Calculated properties

r2SCAN meta-GGA run on tetragonal Au5Cu4Mn in P4/mmm finished: states at the Fermi level per eV per atom of its element (Mn 3d) = 0.31, states at the Fermi level per eV per atom of its element (Cu 3d) = 0.10, states at the Fermi level per eV per atom of its element (Au 5d) = 0.076
r2SCAN meta-GGA run on NbMo2Si6 in C222 finished: states at the Fermi level per eV per atom of its element (Nb 4d) = 0.55, states at the Fermi level per eV per atom of its element (Mo 4d) = 0.62, states at the Fermi level per eV per atom of its element (Si 3p) = 0.046
r2SCAN meta-GGA run on monoclinic Hf3Sn2Ti4 in C2/m finished: states at the Fermi level per eV per atom of its element (Hf 5d) = 0.58, states at the Fermi level per eV per atom of its element (Ti 3d) = 0.72, states at the Fermi level per eV per atom of its element (Sn 5s) = 0.014, states at the Fermi level per eV per atom of its element (Sn 5p) = 0.15
r2SCAN meta-GGA run on rhombohedral S8ScTi4 in R-3m finished: states at the Fermi level per eV per atom of its element (Sc 3d) = 0.35, states at the Fermi level per eV per atom of its element (Ti 3d) = 1.22, states at the Fermi level per eV per atom of its element (S 3p) = 0.099
r2SCAN meta-GGA run on ZrTi2 in Cmcm finished: states at the Fermi level per eV per atom of its element (Zr 4d) = 0.79, states at the Fermi level per eV per atom of its element (Ti 3d) = 1.14
r2SCAN meta-GGA run on hexagonal AuBCaPt3 in P6/mmm finished: states at the Fermi level per eV per atom of its element (Ca 3d) = 0.12, states at the Fermi level per eV per atom of its element (Pt 5d) = 0.19, states at the Fermi level per eV per atom of its element (Au 5d) = 0.077, states at the Fermi level per eV per atom of its element (B 2p) = 0.18
r2SCAN+rVV10 run on trigonal MgS16Ti8 in P-3m1 finished: states at the Fermi level per eV per atom of its element (Ti 3d) = 1.06, states at the Fermi level per eV per atom of its element (S 3p) = 0.11
r2SCAN meta-GGA run on Sc2CoPt in P4/mmm finished: states at the Fermi level per eV per atom of its element (Sc 3d) = 0.33, states at the Fermi level per eV per atom of its element (Co 3d) = 0.10, states at the Fermi level per eV per atom of its element (Pt 5d) = 0.12
r2SCAN meta-GGA run on Na2Au3TlAs2 in R-3m finished: states at the Fermi level per eV per atom of its element (Au 5d) = 0.028, states at the Fermi level per eV per atom of its element (Tl 6s) = 0.00, states at the Fermi level per eV per atom of its element (Tl 6p) = 0.027, states at the Fermi level per eV per atom of its element (As 4s) = 0.00, states at the Fermi level per eV per atom of its element (As 4p) = 0.047
r2SCAN meta-GGA run on tetragonal MnRuZr2 in P4/mmm finished: states at the Fermi level per eV per atom of its element (Zr 4d) = 0.61, states at the Fermi level per eV per atom of its element (Mn 3d) = 1.02, states at the Fermi level per eV per atom of its element (Ru 4d) = 0.38
r2SCAN meta-GGA run on cubic Bi3O11Pt3 in Pn-3 finished: states at the Fermi level per eV per atom of its element (Bi 6s) = 0.14, states at the Fermi level per eV per atom of its element (Bi 6p) = 0.038, states at the Fermi level per eV per atom of its element (Pt 5d) = 0.63, states at the Fermi level per eV per atom of its element (O 2p) = 0.31
r2SCAN meta-GGA run on orthorhombic BaF11Nb2 in Ibam finished: states at the Fermi level per eV per atom of its element (Ba 5d) = 0.007, states at the Fermi level per eV per atom of its element (Nb 4d) = 0.46, states at the Fermi level per eV per atom of its element (F 2p) = 0.025